Calculated properties

NiCo<sub>6</sub>Ti<sub>2</sub>Si<sub>3</sub> (#164) by r2SCAN meta-GGA → density 7.23 g/cm³, energy above competing phases 41 meV/atom, cohesive energy 5.22 eV/atom, states at Fermi level 0.43 per eV per atom
VCoPd5Te2 (I4mm), double counting: fixed, bands: pbesol, kelvin: 600 by PBEsol+DMFT at 600 K with a fixed double counting, paramagnetic → paramagnet's gap by DMFT 0.0 eV, mass enhancement by DMFT 1.80, electronic heat capacity coefficient γ by DMFT, per formula unit 23.7 mJ/(mol K²), paramagnet's largest lasting local moment along one axis by DMFT 1.00 μB, largest instantaneous local moment along one axis by DMFT 2.17 μB
In<sub>2</sub>PdSe<sub>4</sub> (#164) by r²SCAN+rVV10 → volume 26.3 Å³ per atom
Ta<sub>2</sub>Ga<sub>2</sub>Sr<sub>2</sub>O<sub>9</sub> (#164) by r2SCAN meta-GGA → volume 12.5 Å³ per atom
TcTiO<sub>4</sub> (#119) by r²SCAN+U → bulk modulus 183 GPa
Cr<sub>2</sub>PbBaO<sub>5</sub> (#4) by r²SCAN+U → largest atomic moment 2.41 μB, magnetisation 0.00 T, lead of parallel spins over the best other order -25 meV per magnetic atom
GeIr2O6 (P21/c) by r2SCAN meta-GGA → density 10.00 g/cm³, energy above competing phases 16 meV/atom, cohesive energy 5.13 eV/atom, states at Fermi level 0.30 per eV per atom
Co<sub>9</sub>NbTa<sub>2</sub> (#164), (0001) surface plane by r2SCAN meta-GGA → work function 4.98 eV